Calculated properties

r2SCAN+D3(BJ) predicts that N (nitrogen) (Immm) has an onset of strong absorption (10 per μm) of 8.521 eV, a reflectance at 589 nm of 2.996 %, a refractive index at 589 nm of 1.419, an extinction coefficient at 589 nm of 0.000, a refractive index at 193 nm of 1.562 and an extinction coefficient at 193 nm of 0.000. When N2 (solid) is measured, the refractive index is 1.22 (at 488 nm, 60 K).
HSE12s gives Co2CrGaO6 (R3) an onset of strong absorption (10 per μm) of 3.969 eV, a reflectance at 589 nm of 24.83 %, a refractive index at 589 nm of 2.986, an extinction coefficient at 589 nm of 0.000, a refractive index at 193 nm of 1.706 and an extinction coefficient at 193 nm of 1.167.
evGW@r2SCAN gives CaWSe4 (I4_1/a) an onset of strong absorption (10 per μm) of 2.447 eV, a reflectance at 589 nm of 28.35 %, a refractive index at 589 nm of 3.277, an extinction coefficient at 589 nm of 0.045, a refractive index at 193 nm of 2.111 and an extinction coefficient at 193 nm of 1.772.
HSE06 predicts that ordered MgTiIrIn0.5Al0.5 (P-4m2) (+1% equibiaxial strain in (001), other strain components zero) has an onset of strong absorption (10 per μm) of 1.909 eV, a reflectance at 589 nm of 50.56 %, a refractive index at 589 nm of 5.687, an extinction coefficient at 589 nm of 1.139, a refractive index at 193 nm of 1.766 and an extinction coefficient at 193 nm of 2.793.
r2SCAN gives CsYbF3 (Pm-3m) an onset of strong absorption (10 per μm) of 9.226 eV, a reflectance at 589 nm of 4.813 %, a refractive index at 589 nm of 1.562, an extinction coefficient at 589 nm of 0.000, a refractive index at 193 nm of 1.682 and an extinction coefficient at 193 nm of 0.000.
r2SCAN+rVV10 predicts that AuCl3 (P21/c) (+2.25% biaxial strain in the (001) plane) has an onset of strong absorption (10 per μm) of 1.883 eV, a reflectance at 589 nm of 28.05 %, a refractive index at 589 nm of 2.835, an extinction coefficient at 589 nm of 1.027, a refractive index at 193 nm of 1.720 and an extinction coefficient at 193 nm of 0.485.
CAM-B3LYP predicts that Te2O2SeS (Pm) (under biaxial strain of -2% in the (001) plane) has an onset of strong absorption (10 per μm) of 5.686 eV, a reflectance at 589 nm of 18.90 %, a refractive index at 589 nm of 2.538, an extinction coefficient at 589 nm of 0.000, a refractive index at 193 nm of 4.307 and an extinction coefficient at 193 nm of 1.477.
r2SCAN gives cinnabar mercury telluride (-3.6% strain along the [0001] axis, no transverse cell relaxation) an onset of strong absorption (10 per μm) of 1.853 eV, a reflectance at 589 nm of 52.95 %, a refractive index at 589 nm of 5.477, an extinction coefficient at 589 nm of 2.149, a refractive index at 193 nm of 1.108 and an extinction coefficient at 193 nm of 1.591. Experiment gives unstrained HgTe (F-43m) a refractive index of 3.753 (at 589 nm).
PBEsol predicts that Rb2KNb3O9 (P3m1) (under 12 GPa) has an onset of strong absorption (10 per μm) of 2.743 eV, a reflectance at 589 nm of 22.43 %, a refractive index at 589 nm of 2.800, an extinction coefficient at 589 nm of 0.002, a refractive index at 193 nm of 1.198 and an extinction coefficient at 193 nm of 0.269.
DD-r2SCANH predicts that C3H3BrO2 (Cmc2_1) (under 2 GPa) has an onset of strong absorption (10 per μm) of 5.391 eV, a reflectance at 589 nm of 8.401 %, a refractive index at 589 nm of 1.816, an extinction coefficient at 589 nm of 0.000, a refractive index at 193 nm of 1.295 and an extinction coefficient at 193 nm of 0.734.
r2SCANh gives MgCs2SiTeSe3 (Cm) an onset of strong absorption (10 per μm) of 4.057 eV, a reflectance at 589 nm of 16.08 %, a refractive index at 589 nm of 2.339, an extinction coefficient at 589 nm of 0.000, a refractive index at 193 nm of 2.548 and an extinction coefficient at 193 nm of 1.722.
LDA gives LiAg2Cl3 (Fmmm) an onset of strong absorption (10 per μm) of 3.214 eV, a reflectance at 589 nm of 16.12 %, a refractive index at 589 nm of 2.341, an extinction coefficient at 589 nm of 0.000, a refractive index at 193 nm of 2.041 and an extinction coefficient at 193 nm of 0.808.
mTASK predicts that Zr2SOH2Br2 (Pm) has an onset of strong absorption (10 per μm) of 3.738 eV, a reflectance at 589 nm of 16.53 %, a refractive index at 589 nm of 2.370, an extinction coefficient at 589 nm of 0.000, a refractive index at 193 nm of 2.507 and an extinction coefficient at 193 nm of 1.656.
PBEsol predicts that La2FeRhO6 (R-3) has an onset of strong absorption (10 per μm) of 0.764 eV, a reflectance at 589 nm of 32.38 %, a refractive index at 589 nm of 3.563, an extinction coefficient at 589 nm of 0.505, a refractive index at 193 nm of 2.154 and an extinction coefficient at 193 nm of 1.389.
r2SCAN gives Cu2AlBS4 (C2) an onset of strong absorption (10 per μm) of 3.207 eV, a reflectance at 589 nm of 23.10 %, a refractive index at 589 nm of 2.851, an extinction coefficient at 589 nm of 0.000, a refractive index at 193 nm of 2.664 and an extinction coefficient at 193 nm of 1.101.
PBEsol0 predicts that BeZn3TeS3 (Amm2) has an onset of strong absorption (10 per μm) of 4.720 eV, a reflectance at 589 nm of 16.88 %, a refractive index at 589 nm of 2.395, an extinction coefficient at 589 nm of 0.000, a refractive index at 193 nm of 3.327 and an extinction coefficient at 193 nm of 1.335.
SOGGA11-X predicts that cubic strontium titanate (Pm-3m) (strained +1.5% in shear between [001] and [110]) has an onset of strong absorption (10 per μm) of 6.057 eV, a reflectance at 589 nm of 11.98 %, a refractive index at 589 nm of 2.059, an extinction coefficient at 589 nm of 0.000, a refractive index at 193 nm of 2.835 and an extinction coefficient at 193 nm of 0.457. In the lab, unstrained SrTiO3 (cubic, Pm-3m) shows a refractive index of 2.41 (mean index).
HSE12 gives Al3GaO4 (C2) (+1% biaxial strain in the (001) plane) an onset of strong absorption (10 per μm) of 4.014 eV, a reflectance at 589 nm of 11.00 %, a refractive index at 589 nm of 1.993, an extinction coefficient at 589 nm of 0.000, a refractive index at 193 nm of 1.895 and an extinction coefficient at 193 nm of 0.780.
optB86b-vdW predicts that Rb3CoH6 (Fm-3m) (+2.4% biaxial strain in the (111) plane) has an onset of strong absorption (10 per μm) of 3.777 eV, a reflectance at 589 nm of 12.29 %, a refractive index at 589 nm of 2.079, an extinction coefficient at 589 nm of 0.002, a refractive index at 193 nm of 1.329 and an extinction coefficient at 193 nm of 0.791.
PBEsol gives pyrite-type GeN2 (Pa-3) (-2% strain applied along the [111] axis) an onset of strong absorption (10 per μm) of 3.606 eV, a reflectance at 589 nm of 22.81 %, a refractive index at 589 nm of 2.829, an extinction coefficient at 589 nm of 0.000, a refractive index at 193 nm of 2.656 and an extinction coefficient at 193 nm of 1.966.
PBEsol gives Pd2PtCd2O8 (C2/m) an onset of strong absorption (10 per μm) of 1.619 eV, a reflectance at 589 nm of 29.88 %, a refractive index at 589 nm of 3.139, an extinction coefficient at 589 nm of 0.881, a refractive index at 193 nm of 0.920 and an extinction coefficient at 193 nm of 1.460.
AK13 gives Au2ZnSnS4 (I-42m) an onset of strong absorption (10 per μm) of 1.485 eV, a reflectance at 589 nm of 21.70 %, a refractive index at 589 nm of 2.497, an extinction coefficient at 589 nm of 0.727, a refractive index at 193 nm of 2.261 and an extinction coefficient at 193 nm of 1.207.
HSEsol gives SiCl3 (R-3) (under 1 GPa) an onset of strong absorption (10 per μm) of 6.401 eV, a reflectance at 589 nm of 7.672 %, a refractive index at 589 nm of 1.766, an extinction coefficient at 589 nm of 0.000, a refractive index at 193 nm of 2.436 and an extinction coefficient at 193 nm of 0.168.
r2SCAN+rVV10 gives PbSnO2 (Pmmn) (lattice fixed to that of BaSnO2) an onset of strong absorption (10 per μm) of 1.755 eV, a reflectance at 589 nm of 17.18 %, a refractive index at 589 nm of 2.292, an extinction coefficient at 589 nm of 0.482, a refractive index at 193 nm of 1.800 and an extinction coefficient at 193 nm of 1.244.